DFT results

In1 Na1 O8 Pd6 [Pm-3] by r²SCAN => mean Bader basin volume (Na) 8.1 Å³, mean Bader basin volume (Pd) 14.5 Å³, mean Bader basin volume (In) 11.4 Å³, mean Bader basin volume (O) 10.3 Å³
Ba1 Sb2 Sn2 [R-3m] by r²SCAN+rVV10 => field gradient Vzz (Sb) -10.9 ×10²¹ V/m², field gradient's asymmetry (Sb) 0.00, quadrupole coupling size (Sb) 142 MHz, highest NQR line (Sb) 42.7 MHz
La1 O14 P5 [P1] by r²SCAN shifted to the HSE06 gap => onset of direct absorption at 1 per μm 7.55 eV, theoretical onset above band gap 0.07 eV, onset of direct absorption at 10 per μm 8.97 eV, direct absorption at 589 nm 0.00 per μm, efficiency of an ideal solar cell 0.5 μm thick by direct absorption 0.0 %
Ga3 Pd1 Pt4 Sr2 [P-4m2] by r²SCAN => interband ε2 (0.5 eV) 87, interband ε2 (0.75 eV) 58, interband ε2 (1 eV) 44, interband ε2 (1.25 eV) 33, interband ε2 (1.5 eV) 21, interband ε2 (2 eV) 15
Hg1 K2 Se4 Sn1 [I-42m] by HSE06 => theoretical least direct gap 2.47 eV, theoretical band gap with spin-orbit coupling 2.34 eV, theoretical least direct gap with spin-orbit coupling 2.34 eV; vs measured: Hg1 K2 Se4 Sn1 (tetragonal): band gap = 2.01 eV
Ni1 Rh1 Sn2 [Pnnm] by r²SCAN => permittivity at 633 nm (ε1) -6.4, permittivity at 633 nm (ε2) 11
Ge1 In2 Pd1 Sr1 [I4mm] by r²SCAN => volume 23.6 Å³ per atom
RbEu2Cl6 [P-31m] by HSE06 => theoretical gap of one spin 7.11 eV